Calculated properties

formula, space group, system, functional, result
Ru, #194, "pair of boron and carbon interstitials, supercell of 96 sites, d(B–C) = 2.74 Å, 2 host neighbors in common, CN(B–Ru) = 6, CN(C–Ru) = 6", DFT-r2SCAN, relaxation volume change ΔV_rel on pairing -0.1 Å^3; greatest distance moved by a host atom 0.17 Å; partial charge on boron from Bader analysis -0.02 e; d_min(B-Ru) 2.01 Å; partial charge on carbon from Bader analysis -0.82 e; d_min(C-Ru) 1.98 Å
Rh, #225, "Ti_Rh-O_i pair, cell with 108 lattice sites, defect–defect distance 3.19 Å, 2 bridging host atoms, O 4-fold coordinated to Rh", DFT-r2SCAN, relaxation volume change ΔV_rel on pairing -0.1 Å^3; greatest distance moved by a host atom 0.27 Å; partial charge on titanium from Bader analysis 1.52 e; d_min(Ti-Rh) 2.65 Å; distance of the titanium atom from its nominal lattice position 0.04 Å; partial charge on oxygen from Bader analysis -0.86 e
AlRu, #221, "pair of nitrogen and oxygen interstitials, CsCl-type, 108 sites, 3.69 Å separation, no host atom shared as a neighbour, N surrounded by 2 Al and 4 Ru, O by 2 Al and 2 Ru", DFT-r2SCAN, relaxation volume change ΔV_rel on pairing 0.2 Å^3; greatest distance moved by a host atom 0.34 Å; partial charge on nitrogen from Bader analysis -1.69 e; d_min(N-Al) 1.82 Å; partial charge on oxygen from Bader analysis -1.42 e; d_min(O-Al) 1.81 Å
AlNi, #221, "complex of substitutional Cl_Ni with off-centre O_Ni, CsCl structure, 108-atom host supercell, relaxed distance 5.27 Å, ideal site distance 4.96 Å, no common host neighbors, O with 4 Al and 1 Ni neighbors", DFT-r2SCAN, relaxation volume change ΔV_rel on pairing 0.0 Å^3; greatest distance moved by a host atom 0.32 Å; partial charge on chlorine from Bader analysis -1.19 e; d_min(Cl-Al) 2.40 Å; distance of the chlorine atom from its nominal lattice position 0.40 Å; partial charge on oxygen from Bader analysis -1.71 e
Mo, #229, "Cl_Mo-O_i pair, 108-site supercell, pair separation 4.08 Å, 1 common host neighbor, O coordinated by 5 Mo", DFT-r2SCAN, relaxation volume change ΔV_rel on pairing -1.3 Å^3; greatest distance moved by a host atom 0.47 Å; partial charge on chlorine from Bader analysis -0.82 e; d_min(Cl-Mo) 2.36 Å; distance of the chlorine atom from its nominal lattice position 0.43 Å; partial charge on oxygen from Bader analysis -1.26 e